First-principles data

## Sr2CaAg3Bi4 in P-4m2
r²SCAN+rVV10 results
density of states at the Fermi level: 0.14 per eV per atom